Simulation summary

When a 6-layer stack of BN in Ab Bc Ca Bc Ca Bc stacking (sites lettered from the bottom, anions in capitals) is calculated with HSE06 on r2SCAN+rVV10 geometries (remark: not checked against measurements), the wavefunction weight on layer 6 from the bottom at the valence band edge Ev is 0.00 %, the M-point conduction-band minimum (CBM) measured from the upper-surface vacuum level is -0.997 eV, the proportion of the conduction-band-edge state localised in layer 1 from the bottom is 6 %, the proportion of the conduction-band-edge state localised in layer 2 from the bottom is 18 %, the proportion of the conduction-band-edge state localised in layer 3 from the bottom is 44 % and the proportion of the conduction-band-edge state localised in layer 4 from the bottom is 20 %.